DFT results

trigonal RuAl2 (P-3m1, no. 164) by r2SCAN meta-GGA (remark: doubtful) → mean carrier speed at the Fermi energy 5.593 10⁵ m/s